Simulation summary

Na5Gd4Si4O16F in I-4 by r²SCAN and HSE06 → elastic modulus c16 -4.1 GPa
BaCuTe2O7 in Ama2 by r²SCAN and HSE06 → elastic modulus c11 253 GPa, elastic modulus c12 58.5 GPa, elastic modulus c13 63.9 GPa, elastic modulus c22 96.8 GPa, elastic modulus c23 31.1 GPa, elastic modulus c33 260 GPa
AlGeP in P3m1 by DFT-r2SCAN → elastic modulus c11 163 GPa, elastic modulus c12 48.5 GPa, elastic modulus c13 37.7 GPa, elastic modulus c33 174 GPa, elastic modulus c44 45.7 GPa, elastic modulus c14 -13.5 GPa
BaLaCuO4 in I4mm by r²SCAN and HSE06 → elastic modulus c11 241 GPa, elastic modulus c12 72.5 GPa, elastic modulus c13 91.9 GPa, elastic modulus c33 156 GPa, elastic modulus c44 64.7 GPa, elastic modulus c66 70.6 GPa
Mg3Ga2Se6 in R3 by r²SCAN+rVV10 and r²SCAN → elastic modulus c11 55.9 GPa, elastic modulus c12 25.4 GPa, elastic modulus c13 24.5 GPa, elastic modulus c33 80.2 GPa, elastic modulus c44 16.0 GPa, elastic modulus c14 -0.1 GPa
CdZnO2 in Pmn21 by DFT-r2SCAN → elastic modulus c44 46.0 GPa, elastic modulus c55 40.6 GPa, elastic modulus c66 13.1 GPa
Ca4Al6O12(SO4) in I-4 by DFT-r2SCAN → elastic modulus c16 -0.7 GPa
Zn3SeS2 in Cc by DFT-r2SCAN → elastic modulus c11 128 GPa, elastic modulus c12 51.5 GPa, elastic modulus c13 42.4 GPa, elastic modulus c22 128 GPa, elastic modulus c23 42.6 GPa, elastic modulus c33 136 GPa
TiSnO4 in I41md by DFT-r2SCAN → elastic modulus c11 443 GPa, elastic modulus c12 14.0 GPa, elastic modulus c13 161 GPa, elastic modulus c33 451 GPa, elastic modulus c44 108 GPa, elastic modulus c66 40.9 GPa
ZnGaAlS4 in I-4 by DFT-r2SCAN → elastic modulus c11 73.9 GPa, elastic modulus c12 35.5 GPa, elastic modulus c13 40.6 GPa, elastic modulus c33 81.8 GPa, elastic modulus c44 44.5 GPa, elastic modulus c66 43.6 GPa
wurtzite BP by DFT-r2SCAN → elastic modulus c11 427 GPa, elastic modulus c12 57.5 GPa, elastic modulus c13 20.3 GPa, elastic modulus c33 478 GPa, elastic modulus c44 144 GPa
Rb4CdV5O15Cl in P4 by DFT-r2SCAN → elastic modulus c11 107 GPa, elastic modulus c12 50.0 GPa, elastic modulus c13 25.2 GPa, elastic modulus c33 29.3 GPa, elastic modulus c44 16.0 GPa, elastic modulus c66 29.6 GPa